Hf2PdSi2 (hafnium palladium silicide) in #12 by r2SCAN-L -> electronic DOS in a window of about ±0.2 eV centered on the Fermi energy 0.394 states/eV per atom
PtCu2Al in C2/m, (010) surface, 6.9 Å film by r²SCAN (remark: doubtful) -> electronic DOS in a window of about ±0.2 eV centered on the Fermi energy 0.373 states/eV per atom
Nb5Ru6Pt intermetallic in #71, (001)-oriented surface, film thickness 6.3 Å by r2SCAN+SOC -> electronic DOS in a window of about ±0.2 eV centered on the Fermi energy 1.022 states/eV per atom
NbCu2 intermetallic in #191, (11-20)-oriented surface, film thickness 10.6 Å by r2SCAN+D3(BJ)-ATM -> electronic DOS in a window of about ±0.2 eV centered on the Fermi energy 0.732 states/eV per atom
Fe4Ir intermetallic, slab cut parallel to the (110) plane, ~9 Å thick ({310} of the parent cubic lattice) by GAM -> electronic DOS in a window of about ±0.2 eV centered on the Fermi energy 0.742 states/eV per atom, degree of spin polarisation around EF -54.48 %, maximum local spin moment 3.116 Bohr magnetons
TiNiCu2 intermetallic in #11, (010)-oriented surface, film thickness 7.5 Å by HSE06 -> electronic DOS in a window of about ±0.2 eV centered on the Fermi energy 0.443 states/eV per atom
BaSbAs in #11, (010)-oriented surface, film thickness 8.5 Å by r2SCAN+SOC (remark: doubtful) -> electronic DOS in a window of about ±0.2 eV centered on the Fermi energy 0.428 states/eV per atom
Ni2CuAl2 intermetallic in #156, (11-20)-oriented surface, film thickness 7.9 Å by HSE06 -> electronic DOS in a window of about ±0.2 eV centered on the Fermi energy 0.363 states/eV per atom
Sc2PdCu2 intermetallic in #139, (101)-oriented surface, film thickness 9.6 Å by r2SCAN+SOC -> electronic DOS in a window of about ±0.2 eV centered on the Fermi energy 0.661 states/eV per atom
face-centered cubic Zr, (110)-oriented surface, film thickness 7.9 Å by HSE06 -> electronic DOS in a window of about ±0.2 eV centered on the Fermi energy 0.966 states/eV per atom
LaPt2PdSi2 (lanthanum platinum palladium silicide) in #164, (11-20)-oriented surface, film thickness 10.5 Å by r²SCAN -> electronic DOS in a window of about ±0.2 eV centered on the Fermi energy 0.438 states/eV per atom
AuCuIn intermetallic in #107, (100)-oriented surface, film thickness 8.5 Å by optB88-vdW (remark: doubtful) -> electronic DOS in a window of about ±0.2 eV centered on the Fermi energy 0.381 states/eV per atom
BaRhB (barium rhodium boride) in #129 by PBEsol -> electronic DOS in a window of about ±0.2 eV centered on the Fermi energy 0.642 states/eV per atom, shear modulus (VRH average) 19.71 GPa, Hill-averaged Young's modulus 50.62 GPa, elastic stiffness coefficient c11 136.2 GPa, elastic stiffness coefficient c12 44.99 GPa, elastic stiffness coefficient c13 7.86 GPa
V2AlC in R3m by LDA -> electronic DOS in a window of about ±0.2 eV centered on the Fermi energy 0.541 states/eV per atom, average vF 3.166 10⁵ m/s
Pd3Te2 (palladium telluride) in #63, (110)-oriented surface, film thickness 14.8 Å by PBEsol -> electronic DOS in a window of about ±0.2 eV centered on the Fermi energy 0.572 states/eV per atom
FeZn2 intermetallic in #139, (110)-oriented surface, film thickness 5.5 Å by PBEsol -> electronic DOS in a window of about ±0.2 eV centered on the Fermi energy 0.726 states/eV per atom, maximum local spin moment 2.376 Bohr magnetons
UCuO4 (uranium copper oxide) in #14, (001)-oriented surface, film thickness 11.4 Å by r²SCAN -> electronic DOS in a window of about ±0.2 eV centered on the Fermi energy 0.591 states/eV per atom
TaSn3S2Se6 in #10, two-dimensional structure, 1L nanosheet by rVV10 -> electronic DOS in a window of about ±0.2 eV centered on the Fermi energy 0.183 states/eV per atom
LaRhGe (lanthanum rhodium germanide), slab cut parallel to the (11-20) plane, around 8 Å in thickness, indices relative to the ordered structure's axes, outermost Ge exchanged for Pb by PBEsol -> electronic DOS in a window of about ±0.2 eV centered on the Fermi energy 0.764 states/eV per atom
ScAlGe (scandium aluminum germanide) in #12, (100)-oriented surface, film thickness 12.3 Å by r²SCAN -> electronic DOS in a window of about ±0.2 eV centered on the Fermi energy 0.539 states/eV per atom
YAg2In intermetallic, slab cut parallel to the (110) plane, ≈10 Å thick, Ag → Cu substitution at the outermost Ag sites by HSE06 -> electronic DOS in a window of about ±0.2 eV centered on the Fermi energy 0.404 states/eV per atom
MgPt2Zn2Ga2 in R-3m, (11-20) surface, 4.3 Å film by r2SCAN+D3(BJ)-ATM -> electronic DOS in a window of about ±0.2 eV centered on the Fermi energy 0.448 states/eV per atom
Nb2NiGe2 (niobium nickel germanide) in #12 by PBEsol -> electronic DOS in a window of about ±0.2 eV centered on the Fermi energy 0.308 states/eV per atom, shear modulus (VRH average) 86.38 GPa, Hill-averaged Young's modulus 225.9 GPa, isotropic Poisson ratio (VRH) 0.308, polycrystalline longitudinal sound velocity 5.981 km s⁻¹, vt (polycrystal) 3.152 km s⁻¹
CaRhGeSi2 in #107 by SCAN+rVV10 -> electronic DOS in a window of about ±0.2 eV centered on the Fermi energy 0.377 states/eV per atom
Rh5NiIn6 intermetallic in #10, (001)-oriented surface, film thickness 20.5 Å by r²SCAN -> electronic DOS in a window of about ±0.2 eV centered on the Fermi energy 0.422 states/eV per atom
MnIr2Co intermetallic in #119, (100)-oriented surface, film thickness 5.5 Å by PBEsol (remark: doubtful) -> electronic DOS in a window of about ±0.2 eV centered on the Fermi energy 1.360 states/eV per atom, degree of spin polarisation around EF -1.72 %, maximum local spin moment 3.385 Bohr magnetons
Co2PtNi3 intermetallic in #38 by HSE06 -> electronic DOS in a window of about ±0.2 eV centered on the Fermi energy 0.338 states/eV per atom, degree of spin polarisation around EF -35.02 %, maximum local spin moment 2.168 Bohr magnetons
Rh8Cu intermetallic in #139, (110)-oriented surface, film thickness 16.9 Å by r²SCAN -> electronic DOS in a window of about ±0.2 eV centered on the Fermi energy 1.645 states/eV per atom
ordered AgBr0.5Cl1.5 in #6 by r2SCAN+D3(BJ) -> electronic DOS in a window of about ±0.2 eV centered on the Fermi energy 0.778 states/eV per atom
Sc3NiZn2 intermetallic in #123, (110)-oriented surface, film thickness 4.6 Å by HISS -> electronic DOS in a window of about ±0.2 eV centered on the Fermi energy 0.801 states/eV per atom
Co4ZnAl5 intermetallic in #123, (110)-oriented surface, film thickness 6.0 Å by vdW-DF -> electronic DOS in a window of about ±0.2 eV centered on the Fermi energy 0.748 states/eV per atom
NiCu intermetallic in #166, (10-11)-oriented surface, film thickness 8.5 Å by EV93 -> electronic DOS in a window of about ±0.2 eV centered on the Fermi energy 1.101 states/eV per atom, degree of spin polarisation around EF -67.40 %, maximum local spin moment 0.617 Bohr magnetons